{"compound": "bare Ru(0001)", "system": "reaction [C4H9S]* + Ta(NtBu)(NMe2)3 → NMe2* + [C4H9S]Ta(NtBu)(NMe2)2 (Ta(NtBu)(NMe2)3 = (tert-butylimido)tris(dimethylamido)tantalum) at a full inhibitor layer of butanethiol (bound by BuSH → C4H9S* + ½ H2; 5.7 per nm²), less one molecule per cell,, 1.57 nm² cell, gas at 10 Pa", "method": "transition-state theory on optB88-vdW//r2SCAN+rVV10", "remark": "not checked against measurements; from a constrained structure, not a true saddle; the final products' energy is unknown; with estimated vibrations", "log10 of the net rate per site in s⁻¹ at 150 °C, ignoring competing reactions": -56.8, "log10 of the net rate per site in s⁻¹ at 250 °C, ignoring competing reactions": -47.2, "log10 of the net rate per site in s⁻¹ at 350 °C, ignoring competing reactions": -40.7}
{"compound": "pristine TiN(100)", "system": "reaction Ru(EtCp)2 → C14H17Ru* + H* (by C-H scission, on the surface's metal atoms; Ru(EtCp)2 = bis(ethylcyclopentadienyl)ruthenium) at a full inhibitor layer of phenylphosphonic acid (bound by PhPO3H2 → PC6H6O3* + ½ H2; 4.5 per nm²), cell footprint 1.78 nm², gas pressure set to 10 Pa", "method": "transition-state theory on rev-vdW-DF2//r2SCAN+rVV10", "remark": "not checked against measurements; from a constrained structure, not a true saddle; with estimated vibrations", "log10 of the reaction probability per surface collision at 250 °C": -34.3}
{"compound": "amorphous HfO2 with 6.7 OH per 100 Å² of surface", "system": "reaction HfCl4 → HfCl3* + Cl* at a full inhibitor layer of imidazole (bound by imidazole + OH* → C3H3N2* + H2O; 3.3 per nm²), cell footprint 1.19 nm², gas pressure set to 10 Pa", "method": "transition-state theory on optB88-vdW//r2SCAN+rVV10", "remark": "not checked against measurements; from a constrained structure, not a true saddle; one patch of a glass that a learned potential made; with estimated vibrations", "log10 of the surface reaction rate constant relative to the adsorbed state, k in s⁻¹, T = 250 °C": 4.3}
{"compound": "amorphous SiO2 with 4.1 OH per nm²", "system": "reaction O-H* + Mo(MeCp)(CO)2(NO) → O-Mo(CO)2(NO)* + MeCpH (Mo(MeCp)(CO)2(NO) = dicarbonyl(methylcyclopentadienyl)(nitrosyl)molybdenum) at a full inhibitor layer of bis(dimethylamino)dimethylsilane (bound by SiMe2(NMe2)2 + H* → SiC4H12N* + C2H7N; 2.1 per nm²), 1.45 nm² cell", "method": "optB88-vdW//r2SCAN+rVV10", "remark": "not checked against measurements; from a constrained structure, not a true saddle; one patch of a glass that a learned potential made; the slab has a lower form", "transition-state energy relative to the separated reactants [eV]": 0.81, "ΔE‡ (from the adsorbed state) [eV]": 1.83, "transition-state energy difference between the inhibited and uninhibited surfaces (inhibited − uninhibited, each at its best site) [eV]": 0.39}
{"compound": "bare Cu(111) surface", "system": "reaction C4H3S* + H2O → thiophene + OH* at a full inhibitor layer of thiophene (bound by thiophene → C4H3S* + ½ H2; 4.7 per nm²), cell footprint 1.48 nm², gas pressure set to 10 Pa", "method": "transition-state theory on r2SCAN+rVV10", "remark": "this method missed its lab check on layers' densities and losses; a higher saddle may lie on the way; includes a rearrangement of the surface; other bonds change too; the loss may only thin the layer; the reference surface relaxed to a lower form; the surface rearranged as it relaxed", "log10 of the net rate per site in s⁻¹ at 150 °C, ignoring competing reactions": -5.7, "log10 of the net rate per site in s⁻¹ at 250 °C, ignoring competing reactions": -4.5, "log10 of the net rate per site in s⁻¹ at 350 °C, ignoring competing reactions": -3.6, "log10 of the net rate per site in s⁻¹ at 450 °C, ignoring competing reactions": -3.0}
{"compound": "bare W(110) surface", "system": "reaction [C4H10O3Si]H* + HfCp(NMe2)3 → [C4H10O3Si]Hf(C5H5)(NMe2)2* + HNMe2 (HfCp(NMe2)3 = (cyclopentadienyl)tris(dimethylamido)hafnium) at a full inhibitor layer of butyltrihydroxysilane (bound by Si(nBu)(OH)3 → SiC4H11O3* + ½ H2; 5.4 per nm²), less one molecule per cell,, simulation cell cross-section 1.48 nm²", "method": "r2SCAN+rVV10", "remark": "not checked against measurements; an unconfirmed saddle; the reference layer relaxed to a lower form", "transition-state energy relative to the separated reactants [eV]": 0.97, "ΔE‡ (from the adsorbed state) [eV]": 1.72}